First-principles data

the gas-phase dissociative electron attachment e⁻ + FeH2(CO) → FeH2⁻ + CO | B2GP-PLYP-D3(BJ)//ωB97X-D3(BJ) (remark: not checked against measurements; a ground state's spin is unsure; spin-contaminated) | thermochemical threshold at 0 K -0.32 eV
Si(100)-(2×1), with one H on each dimer atom, etch step (*Si)2(*SiH)SiF + HF(g) → (*Si)(*SiH)SiF2 + *SiH (HF breaking the Si-Si back bond; biaxially strained by +2%), 1.23 nm² cell | r2SCAN+rVV10 | change in outward dipole moment per cell from the initial surface to the transition state -0.04 e Å | Hirshfeld (stockholder) charge of the reacting fluorine atom in the activated complex -0.11 e | Hirshfeld (stockholder) charge of the reacting hydrogen atom in the activated complex 0.07 e | μ_⊥(products adsorbed) − μ_⊥(initial surface) per cell, positive toward the vacuum -0.09 e Å
gas-phase ion-pair formation e⁻ + In(MeCp)Me2 → In(MeCp)Me⁺ + CH3⁻ + e⁻ | PBE0-D3(BJ)//ωB97X-D3(BJ) (remark: not checked against measurements) | thermochemical threshold at 0 K 8.23 eV
GaN (P63mc), ordered alloy with Al on 1 of 2 Ga sites, wurtzite structure, neutral GaAlN2 cell of symmetry P3m1, Al fills whole (0001) planes, in tension along [0001], other stresses relaxed | r2SCAN | elastic strain energy per atom under a tensile strain of 1% 1.2 meV/atom | elastic strain energy per atom under a tensile strain of 2.5% 7.7 meV/atom | elastic strain energy per atom under a tensile strain of 5% 30.8 meV/atom | elastic strain energy per atom under a tensile strain of 7.5% 68.1 meV/atom | elastic strain energy per atom under a tensile strain of 10% 117.5 meV/atom | elastic strain energy per atom under a tensile strain of 12.5% 175.8 meV/atom
two H at a single O vacancy site in amorphous In Ga oxide with In and Ga in the atomic ratio 1:2, E_F = CBM, chemical-potential references ½O₂, ½H₂ | r2SCAN (remark: a learned potential made the glass; not checked against measurements) | standard deviation of the defect formation energy across sites (q = +2) 0.29 eV | standard deviation of the defect formation energy across sites (q = 0) 0.41 eV
Ir(CH3C(O)CC(CH3)O)(CO)2 adsorbed on Ir(111) precovered with 5.0 O per nm², slab cell with a surface area of 1.61 nm² | rev-vdW-DF2 (remark: this method missed its lab check on clean surfaces) | formation energy relative to Ir(s), CH₄(g), H₂O(g) and H₂(g) 7.50 eV | ΔE_ads relative to the clean surface (positive = weaker adsorption) 0.47 eV
amorphous In-Zn-O with In:Zn = 1:1, In atom (bonded to 6 O at 2.14 to 2.32 Å), non-defective cell, melt-quench realization 3 | r2SCAN with semicore states (remark: such values missed their lab check, which had only other elements; a learned potential made the glass) | ¹¹⁵In quadrupolar coupling constant C_Q -125 MHz
amorphous TiO2 with 4.1 OH per nm², reaction [C2H5O]* + MoO2Cl2 → Cl* + [C2H5O]MoO2Cl at a full inhibitor layer of ethanol (bound by EtOH + OH* → C2H5O* + H2O; 4.1 per nm²), less one molecule per cell,, 1.46 nm² cell | optB88-vdW//r2SCAN+rVV10 (remark: not checked against measurements; in the adsorbed product the ligand only bridges to the surface; one patch of a glass that a learned potential made) | reaction energy with the products still adsorbed, referenced to the separated reactants -1.36 eV
gas-phase reaction MoOF4 + Si(CH3)(OSiH3)3 → MoO(CH3)F3 + SiF(OSiH3)3, second reactant: a molecular model of a methyl; surface modeled: a low-k organosilicate | PBE0-D3(BJ)//ωB97X-D3(BJ) (remark: not checked against measurements) | ΔH_r(T = 298 K) -23.8 kJ/mol
amorphous In-Ga oxide (In:Ga = 3:1), O atom (bonded to 2 In and 2 Ga; 3.00 Å from the defect) at an O vacancy (charge +2; the missing O was bonded to 2 In and 1 Ga; nearest metals In at 2.1 Å, Ga at 2.4 Å, In at 2.8 Å, In at 3.1 Å and In at 3.5 Å) | r2SCAN (remark: not checked against measurements; a learned potential made the glass; includes a lasting rearrangement of the glass; without the cell's charged background, about 0.2 eV higher per unit of positive charge; with the core hole its sign may differ) | initial-state oxygen 1s core-electron binding energy minus its mean value in the film without defects 0.38 eV | O 1s binding energy shift without final-state effects, relative to the same atom in the absence of the defect 0.33 eV
chlorine-passivated Si₀.₅Ge₀.₅(100)-2×1 surface with a single Cl bonded to every dimer atom, etch step (*Ge)2SiCl2 + HCl(g) → (*Ge)SiCl3 + *GeH (HCl breaking the Si-Ge back bond; once the site has reacted with 1 HCl), at the silicon atom that originally has 2.05 and 2.07 Å Si-Cl bonds and 2.40 and 2.41 Å Si-Ge bonds, losing the 2.41 Å bond, 1.22 nm² per cell | rev-vdW-DF2//r2SCAN+rVV10 (remark: r2SCAN+rVV10 missed its lab check on barriers; includes the strain of a crowded layer; one random arrangement of the alloy) | activation barrier relative to the adsorbed reactants 1.38 eV | TS energy relative to isolated reactants 1.21 eV | overall reaction barrier, taken as the greatest climb from any state to one after it 1.38 eV
gas-phase dissociative ionization e⁻ + SiCpCl → SiCp⁺ + Cl + 2 e⁻ | PBE0-D3(BJ)//ωB97X-D3(BJ) (remark: not checked against measurements) | thermochemical threshold at 0 K 9.48 eV
gaseous Si(NMe2)3(OH), name: tris(dimethylamino)(hydroxy)silane | ωB97X-D3(BJ) | Si(center)–N(ligand) distance 1.713 Å | d(Si–O) 1.659 Å | smallest ∠(N–Si–N) 106 degrees | maximum N-Si-N angle 114 degrees | N-Si-O bond angle (min.) 103 degrees | max. bond angle N-Si-O 114 degrees
single Cu-for-Si substitution 0.6 Å under the mixed Co–Si termination of CoSi(100) | RPBE on rescaled rev-vdW-DF2 geometries (remark: the same calculation in rev-vdW-DF2 missed its lab check on pure metals; the clean slab may be magnetic) | reaction energy ΔE for host + Cu(s) → Cu-substituted host + Si(s) 1.51 eV
4H-carborundum, complex of F substituting for C and an O interstitial, 4H polytype, charge 0, spin 1/2, on the quasi-cubic site of C, about Cs symmetry, nucleus: F with 2 Si at 1.77 Å, part of the defect, 1.77 Å from the atom with the most spin | r2SCAN on HSE06 geometries (remark: probably depends on the cell's size; in a test radical the isotropic part was over 25% off the all-electron value) | ¹⁹F isotropic hfc constant 536 MHz | anisotropic ¹⁹F hyperfine constant b (A∥ = a + 2b) 9.52 MHz
low quartz (silicon(IV) oxide), complex of C substituting for Si and a vacant Si site, charge 0, atom: Si with 4 O at 1.59 to 1.70 Å, 1.6 Å from the defect | r2SCAN | net Bader charge on Si in the ground state 3.22 e | change in Si Bader charge relative to the perfect crystal -0.01 e
H⁻ + SiH(OSiH₃)⁺ ion-pair channel of gas-phase SiH₂(OSiH₃) under electron impact | ωB97M-V//ωB97X-D3(BJ) (remark: not checked against measurements) | thermochemical threshold at 0 K 9.91 eV
β-Si₃N₄(0001) with NH₂ and NH coverages of 6.0 and 6.0 nm⁻², band of the bend of NH bonded to two Si (the highest in wavenumber of 4 such; one mode per cell) at the reacting site before the step N-HfCl3* + NH3 → N-HfCl2(NH2)* + HCl (earlier: HfCl4 binds at N-H and loses Cl as HCl), 1.5 nm² per periodic cell | PBEsol (remark: not checked against measurements) | absolute IR intensity A per cell (E-field perpendicular to the surface) 6.6 km/mol
HfO₂:(In,Ta) in the polar Pca2₁ phase, on 12.5% and 12.5% of cation sites respectively, σ = 0, one Hf₂₄In₄Ta₄O₆₄ SQS supercell, coherent polarization reversal with polar/spacer layer exchange | r2SCAN+rVV10 (remark: not checked against measurements) | ferroelectric switching energy barrier 58.2 meV per formula unit | energy of the switched state relative to the initial state, with the dopant sites unchanged -0.4 meV per formula unit | spontaneous polarization P_s (half the switched charge along c) 53.6 μC cm⁻²
2,2,6,6-tetramethyl-3,5-heptanedione (enol) adsorbed on bare Ru(0001), coverage 0.63 per nm², intact | r2SCAN+rVV10 | length of the shortest adsorbate-to-surface O-Ru bond 2.03 Å | length of the shortest adsorbate-to-surface C-Ru bond 2.14 Å | length of the shortest adsorbate-to-surface H-Ru bond 2.02 Å | largest adsorption-induced change in C-O bond length 0.135 Å | largest change in carbon-carbon bond length on adsorption 0.080 Å | largest adsorption-induced change in C-H bond length 0.030 Å
ordered Hf₀.₅Zr₀.₅O₂ (Pc, No. 7), La substituting for Hf, polar orthorhombic phase, Hf and Zr in alternate (001) planes, charge +2, spin 3/2, about C1 symmetry, nucleus: La with 8 O at 2.29 to 2.95 Å, part of the defect, 4.66 Å from the atom with the most spin | HSE06 (remark: a lower, rearranged state exists; the defect's images may have set the spin's place; the isotropic part lacks core polarization) | isotropic HFCC for lanthanum-139 46.9 MHz | ¹³⁹La dipolar hyperfine term A_dip (A∥ = A_iso + 2A_dip) 13.4 MHz
gas-phase dissociative ionization e⁻ + SiMe(CF3) → SiMe + CF3⁺ + 2 e⁻ | B2GP-PLYP-D3(BJ)//ωB97X-D3(BJ) (remark: not checked against measurements) | thermochemical threshold at 0 K 12.12 eV
isolated Cd⁰–Sb⁰ atom pair, lowest electronic state found, relative to the separated-atom limit | scalar-relativistic LDA (remark: not checked against measurements) | E_int at R = 2.4 Å -0.284 eV | E_int at R = 2.6 Å -0.438 eV | E_int at R = 2.8 Å -0.575 eV
amorphous InGaZnO4 (cooled at 3 K/ps), O atom (bonded to 1 In, 1 Ga and 2 Zn; 3.07 Å from the defect) at an O vacancy (charge +2; the missing O was bonded to 1 In, 1 Ga and 2 Zn; nearest metals Zn at 2.1 Å, Zn at 2.3 Å, In at 2.5 Å, Zn at 3.0 Å and Ga at 3.1 Å) | r2SCAN (remark: not checked against measurements; a learned potential made the glass; includes a lasting rearrangement of the glass; without the cell's charged background, about 0.2 eV higher per unit of positive charge; with the core hole its sign may differ) | initial-state oxygen 1s core-electron binding energy minus its mean value in the film without defects 0.39 eV | O 1s binding energy shift without final-state effects, relative to the same atom in the absence of the defect 0.04 eV
BCC W asymmetric tilt GB (Σ3, GB planes (111̄)/(1̄1̄5), tilt axis [11̄0]) | r2SCAN (remark: not checked against measurements) | ideal fracture energy referenced to plain, relaxed crystal surfaces 6.53 J/m^2 | ideal work of cleavage of the bulk crystal on the GB planes 7.95 J/m^2
wurtzite-structure AlN with 16.7% of its cation sites occupied by B, cell and ions relaxed to zero stress, single Al₄₀B₈N₄₈ SQS cell | LDA | c-axis longitudinal acoustic velocity with piezoelectric stiffening 11.17 km/s
amorphous In-Zn oxide (In:Zn = 1:5), Zn atom (neighbours O at 2.03, 2.06, 2.14 and 2.16 Å; H at 1.64 Å; nearest metal Zn at 2.62 Å; 1.64 Å from the defect) at interstitial H (charge -1; as H on metal; nearest metals Zn at 1.6 Å, Zn at 1.7 Å, Zn at 2.7 Å, Zn at 2.7 Å and Zn at 2.8 Å) | r2SCAN ΔSCF (remark: not checked against measurements; a learned potential made the glass; usually not the lowest form at this charge; without the cell's charged background, about 0.2 eV higher per unit of positive charge) | Zn 2p BE shift vs. mean Zn BE of the defect-free film 0.19 eV
the gas-phase dissociative ionization e⁻ + TiCl3(OiPr) → TiCl3 + OiPr⁺ (rearranged) + 2 e⁻ | r2SCAN-D4//ωB97X-D3(BJ) (remark: not checked against measurements) | thermochemical threshold at 0 K 9.98 eV
gas-phase reaction NbMe5 + NH3 → NbMe4(NH2) + CH4 | transition-state theory on CCSD(T)//PBE0-D3(BJ) (remark: not checked against measurements; the barrier from the reactants' complex may be much higher) | log10 of the rate per molecule in s⁻¹ at a co-reactant partial pressure of 100 Pa and 200 °C -3.3 | log10 of the rate per molecule in s⁻¹ at a co-reactant partial pressure of 100 Pa and 300 °C -2.4 | log10 of the rate per molecule in s⁻¹ at a co-reactant partial pressure of 100 Pa and 400 °C -1.7
hexagonal cadmium(II) selenide, Sn substituting for Cd | r2SCAN+rVV10 (remark: this charge state isn't settled) | r_min(Sn–Se), charge state q = +2 2.56 Å | Sn displacement from the ideal lattice site, charge state +2 0.01 Å | r_min(Sn–Se), charge state q = +1 2.72 Å | Sn displacement from the ideal lattice site, charge state +1 0.02 Å
the reaction MoOI* → MoI* + O* on Si-terminated Mo3Si(110) | rev-vdW-DF2 (remark: this method puts whole depositions too far uphill) | reaction energy with each species adsorbed separately 0.47 eV
two H at a single O vacancy site in amorphous In Ga Zn oxide with In, Ga and Zn in the atomic ratio 5:1:3, averaged over sites | HISS + transition-state theory with r2SCAN prefactors (remark: a learned potential made the glass; not checked against measurements; a larger cell would probably lower r2SCAN's barrier at most sites) | log10 rate constant (s⁻¹) for the lowest-barrier formation of H₂ from two metal-bound H, q = 0, T = 100 °C -4.6 | log10 rate constant (s⁻¹) for the lowest-barrier formation of H₂ from two metal-bound H, q = 0, T = 250 °C 0.6 | log10 rate constant (s⁻¹) for the lowest-barrier formation of H₂ from two metal-bound H, q = 0, T = 400 °C 3.4